DFT results

When Va(W)^0 (next to 10 Si) in W2GeSi3 [Cmmm] (24-atom cell, μ_i = μ_i(pure element)) is calculated with DFT (r2SCAN) (remark: doubtful: it includes the strain energy of another functional's geometry), the energy of formation is 3.68 eV.